* P42/nmc-phase ZrO2 whose cation sites are 12.5% Ho and whose O sites are 3.12% vacant, the vacancies compensating the dopant, fully relaxed Zr28Ho4O62 supercell, one special quasi-random structure: r2SCAN+rVV10 (remark: not checked against measurements) mean high-frequency relative permittivity 4.97
* gas-phase formation of WH(O)2Cl and GeH3Cl from WO2Cl2 and GeH4 via ligand exchange: PBE0-D3(BJ)//ωB97X-D3(BJ) (remark: not checked against measurements) enthalpy change of the reaction at 298 K 64.3 kJ mol⁻¹
* non-crystalline Ga-Zn oxide of metal composition Ga:Zn = 1:1, Ga atom (bonded to 4 O; 3.69 Å from the defect) at an O vacancy holding one H (charge +1; as H on metal; the missing O was bonded to 2 Ga and 1 Zn; nearest metals Ga at 1.8 Å, Zn at 2.0 Å, Ga at 2.8 Å, Ga at 3.5 Å and Ga at 3.6 Å): LAK on r2SCAN geometries (remark: such values missed their lab check; a learned potential made the glass; the sign means little, as η is near 1) C_Q(⁷¹Ga) -9.9 MHz
* gas-phase dissociative ionization e⁻ + LaCl2(OEt) → LaCl2 + OEt⁺ (rearranged) + 2 e⁻: ωB97M-V//ωB97X-D3(BJ) (remark: not checked against measurements) thermochemical threshold at 0 K 11.30 eV